Crystal, Case, Functional, Remark, Result
vacancy of Mo beside O on S's site in free-standing monolayer 2H-MoS2, -, HSE06 hybrid DFT, not checked against measurements, "formation energy when neutral (from O2 gas, bcc Mo and α-S) 6.57 eV"
O2 as a molecular interstitial in a low-density model of amorphous InGaZnO4 at 5.53 g/cm³, "at a void-edge site hosting molecular O2 (S = 1) at q = 0, one O coordinated to Zn at 2.28 Å and the other to no metal", r2SCAN meta-GGA, "a learned potential made the glass; not checked against measurements, and a related check on crystals missed; one site in one model", effective electron–electron correlation energy U 0.39 eV
amorphous SiO2 with 4.1 OH per nm², "reaction O-H* + O-ZrCl3* → (O)2ZrCl2* + HCl (later ligand exchange; following O-H* + ZrCl4 → O-ZrCl3* + HCl; the grafted Zr is bonded to one O and one OH of the surface), 1.45 nm² cell", r2SCAN+rVV10, one patch of a glass that a learned potential made; the saddle may be that of another motion, d(H–Cl) at the TS (bond formed) 1.35 Å; transition-state interatomic distance of the O–H bond broken in the reaction 1.64 Å; transition-state interatomic distance of the Zr–Cl bond broken in the reaction 2.90 Å; lower-bound estimate of the transition structure's imaginary frequency 39 cm⁻¹
Sc(CH3NC(CH3)NCH2)(Me-amd) adsorbed on Sc/Si-terminated ScSi(010) (axes c < a < b), "Me-amd: N,N'-dimethylacetamidinate", rev-vdW-DF2, -, "d_min(Sc–Si), adsorbate Sc to surface Si 2.61 Å; shortest Sc-Sc bond length at the adsorbate/surface interface 3.25 Å; d_min(C–Sc), adsorbate C to surface Sc 2.34 Å; d_min(N–Sc), adsorbate N to surface Sc 2.15 Å; maximum Sc-N bond length within the adsorbate 2.28 Å; maximum C-N bond length within the adsorbate 1.47 Å"